Calculated properties

r2SCAN + SOC run on gold scandium oxide (AuScO2) [P63/mmc] finished: VB spin splitting = 0.00 meV, valence-band spin-splitting constant = 0.00 eV Å, spin-splitting energy ΔE (CB) = 0.00 meV, linear spin-splitting coefficient of the conduction band = 0.00 eV Å